- CdHgZn₂S₄ (space group P3m1, trigonal), -2% (0001) biaxial strain: MACE-MPA-0 (machine-learned potential) energy relative to the unstrained cell 6.031 meV/atom, mean in-plane stress, positive in tension -2.125 GPa
- InScAsI (space group P-6m2, hexagonal): DFT (PBE) (remark: doubtful) density of states within about 0.2 eV of the Fermi level 0.396 states/eV per atom
- Sn3Ge3Si4 (space group Imm2), -0.75% uniaxial strain along [010]: DFT (PBE) lattice constant a 4.147 Å, lattice constant b 4.147 Å, lattice constant c 29.79 Å, density 4.449 g/cm³, mean distance to the nearest neighbour 2.508 Å, shortest distance from Sn to its first shell of neighbours 2.589 Å
- Cu₃Pt (space group Imm2, orthorhombic): DFT (PBE) density of states within about 0.2 eV of the Fermi level 0.388 states/eV per atom, mean Fermi velocity 6.501 10⁵ m/s
- CuAgCl₂ (space group P-4m2, tetragonal), under 3 GPa pressure: DFT (PBEsol) volume 20 Å³ per atom
- In₈Te₃Se₃S₂ (space group P3m1, trigonal), uniaxially strained by -1.2% along [1-100]: PBE+D3(BJ) volume 31 Å³ per atom
- WN₂ (space group Fd-3m, cubic), uniaxially strained by +1.5% along [001]: DFT (PBEsol) mean electron mass 0.14 electron masses
- Y₂GaP₃ (space group P-6m2, hexagonal): PET-OMat-S (machine-learned potential) energy of formation -0.9 eV per atom
- ScNbP₂Cl₂ (space group Pm, monoclinic), cell parameters taken from ScNbP₂Br₂: PBE+D3(BJ) calculated band gap 0.8 eV
- FeCoNi (space group I4mm, tetragonal), +1% (100) biaxial strain: SevenNet-0 (machine-learned potential) volume 11 Å³ per atom
- SnReTe₄ (space group P-6m2, hexagonal): rev-vdW-DF2 density 7.965 g/cm³, mean distance to the nearest neighbour 2.905 Å, lattice constant a 3.689 Å, lattice constant c 14.43 Å, mean distance from the Sn site to its 6 nearest neighbours 3.097 Å
- LaPd₂Ge₂ (space group I4/mmm, tetragonal): DFT (PBEsol) density of states within about 0.2 eV of the Fermi level 0.555 states/eV per atom, Drude plasma energy (mean over directions) 5.029 eV, Drude plasma energy (in the basal plane) 4.362 eV, Drude plasma energy (along c) 6.150 eV, resistivity times mean free path, ρλ (mean over directions) 12.12 10⁻¹⁶ Ω m², resistivity times mean free path, ρλ (in the basal plane) 15.04 10⁻¹⁶ Ω m²
- MgGeN₂ (space group P3m1, trigonal), -1.5% (0001) biaxial strain: DFT (PBEsol) (remark: without LO-TO splitting) top optical phonon 849 cm⁻¹
- Sn₄S₂SeTe (space group C2/m, monoclinic), -0.5% (100) biaxial strain: r2SCAN meta-GGA longest distance from Te to its first shell of neighbours 3.131 Å, strain normal to the (100) plane 0.570 %
- BiI (space group P6₃/mmc, hexagonal): DFT-LDA density of states within about 0.2 eV of the Fermi level 1.014 states/eV per atom, mean Fermi velocity 5.135 10⁵ m/s, energy relative to the C2/m structure 709.9 meV/atom
- ZrSi₃O₈ (space group C2/m, monoclinic): revTPSS mean electron mass 1.17 electron masses
- WMo₃Te₈ (space group Pmm2, orthorhombic): r2SCAN+rVV10 density 7.999 g/cm³, mean distance to the nearest neighbour 2.724 Å, lattice constant a 3.547 Å, lattice constant b 14.22 Å, lattice constant c 6.145 Å, mean distance from the Te site to its 3 nearest neighbours 2.725 Å
- La₂ZnSiO₆ (space group P4/mmm, tetragonal): PET-OMat-S (machine-learned potential) (remark: without LO-TO splitting) top optical phonon 870 cm⁻¹
- KPdIn (space group F-43m, cubic): SevenNet-0 (machine-learned potential) bulk modulus 31 GPa
- Ir₆MoSi₆ (space group P6/mmm, hexagonal): DFT (PBE) energy of formation -0.3 eV per atom
- ScAl₃N₄ (space group Pm-3m, cubic): DFT (PBEsol) volume 9 Å³ per atom
- BiCl₃, ultrathin sheet, uniaxial strain εyy = -0.8%, y in-plane and ⊥ shortest lattice vector: HSE06 hybrid DFT ionization potential 8.5 eV
- LaLuTa₂O₈ (space group C2, monoclinic), -3.6% equibiaxial strain in (100), other strain components zero: r2SCAN+rVV10 calculated band gap 4.5 eV
- SiO2 (space group Fd-3m): DFT (PBE) lowest optical phonon at the zone centre (negative if imaginary) -86.10 cm⁻¹, mean electronic relative permittivity 2.075, long-wavelength refractive index (mean over directions) 1.441, birefringence (extraordinary less ordinary index) 0.000 [experiment: refractive index = 1.479 (high cristobalite (cubic), at 589 nm); SiO2 (phase not stated): electronic permittivity = 2.37; SiO2 (quartz (amethyst), P3121): size of the birefringence = 0.009 (single crystal)]
- wurtzite CdS (space group P6₃mc, hexagonal): HSE06 hybrid DFT calculated band gap 2.1 eV [experiment: band gap = 2.42 eV (hexagonal)]
- Zr2CN (space group P-3m1): LAK (remark: doubtful: it includes the strain energy of another functional's geometry) energy relative to the P3m1 order 22.12 meV/atom
- LaYSc₂O₆ (space group P-3m1, trigonal), sheared by +1.8% between the [11-20] and [0001] axes: DFT (PBEsol) energy relative to the unstrained cell 1.164 meV/atom, shear stress 1.476 GPa
- AgGaSeTe (space group Fmmm, orthorhombic): MACE-MPA-0 (machine-learned potential) volume 25 Å³ per atom
- Ba₂TiSnO₆ (space group P4/mmm, tetragonal), +2% (001) biaxial strain: r2SCANh calculated smallest direct gap 3.200 eV
- CrPt2CoO4 (space group P-1), +0.8% biaxial strain in the (010) plane: DFT (PBEsol) volume 11 Å³ per atom
- Ge₃Si (space group P3m1, trigonal): LAK energy of formation 0.0 eV per atom
- CrSbI (space group P-6m2, hexagonal): optB88-vdW net moment 1.0 μB per atom